First-principles data

* rhombohedral Ga4Zr8BC3 (R-3m, no. 166): DFT (PBEsol) polycrystalline transverse sound velocity 3.165 km s⁻¹, ΘD (elastic) 410.7 K
* monoclinic Ge3Sb2SeTe5 (Cm, no. 8), V_Ge^0 (site 1 of 3), cell size N_atoms = 33: r2SCAN meta-GGA density of states within about 0.4 eV of the Fermi energy 0.270 states/eV per atom